r2SCAN predicts that vacant O site near the boundary between non-crystalline Al2O3 and non-crystalline SiO2 (5.9 Å into the amorphous SiO2 from interface 2, at a site bonded to 2 Si) (remark: one site in one model; not converged with the cell's size; the same calculation in HSE06 missed its lab check) has a transition level above valence band of amorphous Al2O3 (+2/0) of 0.97 eV.